First-principles data

the gas-phase reaction Cu(Me-amd) → Cu + Me-amd, Me-amd: N,N'-dimethylacetamidinate; r²SCAN+rVV10//PBE0-D3(BJ) (remark: not checked against measurements); 298 K enthalpy of reaction 250.8 kJ/mol
gas-phase reaction Al(N(CH3)2)Br2 → AlHBr2 + CH3NCH2; r²SCAN-D4//PBE0-D3(BJ) (remark: not checked against measurements); 298 K enthalpy of reaction 189.1 kJ/mol
gas-phase reaction cyclo[C(CH3)(SiH3)CHCHCHCH] → cyclo[CH(CH3)CHCHCHCH] + SiH2; rev-vdW-DF2//PBE0-D3(BJ) (remark: not checked against measurements); 298 K enthalpy of reaction 241.1 kJ/mol
the gas-phase addition MoO2F2 + SiH4 → Mo(SiH3O)(OH)F2; ωB97M-V//ωB97X-D3(BJ) (remark: not checked against measurements); H(products) − H(reactants) at 298 K -55.4 kJ/mol; free enthalpy of reaction Δ_rG at 100 °C and 1 bar -18.1 kJ/mol; free enthalpy of reaction Δ_rG at 200 °C and 1 bar -7.0 kJ/mol; free enthalpy of reaction Δ_rG at 300 °C and 1 bar 3.9 kJ/mol; free enthalpy of reaction Δ_rG at 400 °C and 1 bar 14.8 kJ/mol
the gas-phase oxidative addition Mo(CH2CHCH2)Cp(CO) + NH3 → MoH(CH2CHCH2)(NH2)Cp(CO); PBE0-D3(BJ)//ωB97X-D3(BJ) (remark: the same calculation in ωB97M-V missed its lab check on transition metals' reaction enthalpies); H(products) − H(reactants) at 298 K -10.2 kJ/mol
the gas-phase reaction SiMe2Cl2 + HF → SiMeFCl2 + CH4; ωB97M(2)//PBE0-D3(BJ); molar enthalpy of reaction, Δ_rH_m, at 298 K -134.1 kJ/mol
the gas-phase protolysis Ir(acac)(cod) + N2H4 → Ir(NH2NH)(cod) + Hacac, Hacac: acetylacetone (enol), acac: acetylacetonate, cod: 1,5-cyclooctadiene; PBE0-D3(BJ)//ωB97X-D3(BJ) (remark: the same calculation in ωB97M-V missed its lab check on transition metals' reaction enthalpies); H(products) − H(reactants) at 298 K 99.1 kJ/mol
reaction of AlH(CH3)2 with CH3OH to form Al(CH3O)(CH3)2 and H2 in the gas phase; PW6B95-D3(BJ)//ωB97X-D3(BJ); H(products) − H(reactants) at 298 K -132.5 kJ/mol